orthorhombic PbCu2O3 (space group Cmmm), at the lattice parameters of BaCu2O3 | DFT-HSE06 (remark: doubtful: a control may not isolate what it is meant to, or may not be quite as described; without LO-TO splitting) | top optical phonon 613 cm⁻¹
monoclinic LaScTa2O8 (space group C2), (100) plane strained biaxially by -1% | evGW0@PBEsol | calculated smallest direct gap 6.072 eV
orthorhombic Ir2GeSb (space group Pmc2_1) | DFT-PBEsol | resistivity at 300 K 20 μΩ cm
RbLuIn2I6 (space group R3) | DFT-HSE06 | calculated band gap 3.5 eV